aqueous cleavage of the Sn-O bond of Sn(OH)3-OGa(OH)2(H2O) (a cluster model of an oxide of In, Ga, Zn or Sn, such as IGZO or ITO) by oxalic acid, 3 extra explicit H2O, [etchant] = 1 M, incoming ligand coordinates to the metal first by LC-ωPBE-D3(BJ)/SMD//B3LYP-D4 (remark: this method missed its lab check; includes the metal's uptake of water; the metal may hold too few waters; forms with a further bridge, which can be much lower, were left out) -> Gibbs energy of the reactant complex relative to the separated reactants (25 °C) -75.4 kJ/mol, Gibbs energy of the first transition state relative to the separated reactants (Sn-O forms, 25 °C) -53.5 kJ/mol, Gibbs energy of the second transition state relative to the separated reactants (Sn-O forms, 25 °C) -59.6 kJ/mol, Gibbs energy of the second intermediate relative to the separated reactants (with the bond whole and a new group other than water on the metal, 25 °C) -127.3 kJ/mol
cubic carbon (Fd-3m), N–B defect pair (N_C–B_C), charge -1, spin 1/2, about Cs symmetry, nucleus: C with 4 C at 1.53 to 1.55 Å, 2.36 Å from the atom with the most spin, mean of 2 alike by r²SCAN on HSE06 geometries -> net spin on the atom (in its Voronoi cell) 0.028 electrons
self-diffusion along the symmetrical Σ9 (114)[1-10] tilt boundary in face-centered cubic gold by RPBE (remark: the same calculation in r2SCAN missed its lab check) -> formation energy of the Au vacancy 0.29 eV, formation energy of the Au self-interstitial 1.01 eV
Ga-Zn-O in the amorphous phase (Ga:Zn at. ratio 1:2), Zn atom (bonded to 4 O at 1.90 to 2.02 Å), quenched structure 6, no defects by r²SCAN with semicore states (remark: such values missed their lab check; a learned potential made the glass) -> quadrupole coupling C_Q of ⁶⁷Zn 31.2 MHz
monoclinic ZrO2 (P21/c), Mn on Zr's site, charge -1, spin 2, about C1 symmetry, nucleus: Zr with 7 O at 2.05 to 2.28 Å, 3.13 Å from the atom with the most spin by DD-PBE0 on HSE06 geometries (remark: not checked against measurements) -> quadrupole coupling eQVzz/h of ⁹¹Zr -24.4 MHz
bare Ta(110), C atom (in C5H5; bonded to H and 2 C, and to Ta of the surface) of the adsorbed product of the step RuCp2 → Ru(C5H5)* + C5H5*, coverage 0.81 per nm² by PBEsol ΔSCF on r²SCAN+rVV10 geometries (remark: not checked against measurements; the product may have lower forms) -> core-level C 1s binding-energy shift (relative to C bonded to H, 2 C and Ru in gaseous RuCp2, after adding the adsorbate-free surface's work function) -1.32 eV
fluorinated bixbyite Y2O3(111), with 9.3 F per nm², etch step *YF2 + HF(g) → *YF2-F + H (on 1 O) (HF splitting its H-F bond), at a site with one Y that starts bonded to O at 2.20, O at 2.22, O at 2.28, O at 2.33, F at 2.29 and F at 2.38 Å, 1.94 nm² cell by r²SCAN+rVV10 (remark: one edge is a state of the slab's back; the surface has many forms, and lower ones may exist) -> theoretical gap of the thin slab with its surface states (before the step) 3.57 eV, theoretical gap of the thin slab with its surface states (with the products adsorbed) 3.55 eV
Ru at the Σ5 (001) twist GB in fcc Ir, 1 solute atom per 0.74 nm² by RPBE (remark: the same calculation in r2SCAN missed its lab check) -> segregation energy from a substitutional site in bulk Ir (negative if bound) (most stable site) -0.04 eV
In-Zn-O in the amorphous phase (In:Zn at. ratio 1:5), Zn atom (neighbours O at 1.85, 1.97, 2.05 and 2.29 Å; nearest metal Zn at 2.67 Å; 2.03 Å from the defect) at an O vacancy (charge +2; the missing O was bonded to 4 Zn; nearest metals Zn at 1.9 Å, Zn at 2.0 Å, Zn at 2.1 Å, Zn at 2.9 Å and Zn at 3.3 Å) by DFT (r2SCAN) (remark: such values missed their lab check; a learned potential made the glass; the sign means little, as η is near 1) -> quadrupole coupling C_Q of ⁶⁷Zn 38.9 MHz, field-gradient asymmetry η 0.96
Co3/(OH + H)/Si(100)-(2×1) (one pair on each dimer, all OH on the same side of the row), lowest-energy configuration found, surface reaction allowed by r²SCAN+rVV10 (remark: this method missed its lab check; may include a change of the surface itself; an atom lies within the surface; the lowest form lies wholly beneath the top layer; it reacts with the surface, and a lower structure may well be missing) -> binding energy per atom against free atoms (positive if bound) 3.70 eV
vacuum-separated Hf0.5Zr0.5O2 (001) slab containing 6 cation layers and constructed from the monoclinic structure (space group P21/c), Hf and Zr in alternate planes, 2×1 cell, bare, doped with 1 La for Hf and 1 interstitial H per 53 Å² cell, dopants in the second cation layer at the face with the lower vacuum level before doping by one-shot HSE06 on r²SCAN+rVV10 orbitals and geometries (remark: not checked against measurements; includes a move of the H to the surface; the k-mesh can miss a band edge) -> ionisation energy (face with the higher vacuum level before doping) 8.82 eV, ionisation energy (face with the lower vacuum level before doping) 8.05 eV, electron affinity (face with the higher vacuum level before doping) 3.25 eV, electron affinity (face with the lower vacuum level before doping) 2.47 eV, theoretical band gap (counting any surface states) 5.6 eV
bare Al(111), ordered monolayer of the carboxylic acid C13H26O2 (R-COOH → RCOO* + ½ H2, R = dodecyl), 3.63 molecules per nm², 1 per cell by optB88-vdW on rev-vdW-DF2 geometries (remark: this kind of calculation missed its lab check; such changes were mostly too negative; noisy by about 0.05 eV; a thicker slab binds a little more weakly) -> change in work function on coating -1.45 eV